## adsorbate-free Co (0001) facet, surface Co atom (bonded to 9 Co, and to N of the adsorbate; level with the adsorbate-free surface's top heavy atom; one of 2 alike) beside reacted NF3 (split into N (on Co) and 3 × F (on Co)), adsorbed at an areal density of 1.19/nm²
r2SCAN on r2SCAN+rVV10 geometries results
remark: other products may be lower
atoms-in-molecules (AIM) charge on Co in the ground state: 0.18 e
final-state Bader charge of Co, including the core-hole charge: 0.06 e
Co local magnetic moment (spin part, ground state): 1.55 μ_B
μ_spin(Co) with the core hole: 0.28 μ_B

## ruthenium aluminide (Pm-3m), Co substituting for Al at the (112) antiphase boundary, displacement vector 1/2[11-1], after lateral displacement from the ideal structure
r2SCAN meta-GGA results
remark: this method probably overstates the magnetism
Bader charge of Co at the site nearest the fault plane: -0.20 e
nearest-neighbour distance of Co at the site closest to the fault plane: 2.5 Å
Bader charge of Co far from the fault: 0.33 e
distance between Co and its closest neighboring atom, far from the fault: 2.555 Å
relaxation volume at a bulk-like site far from the fault plane: -1.0 Å^3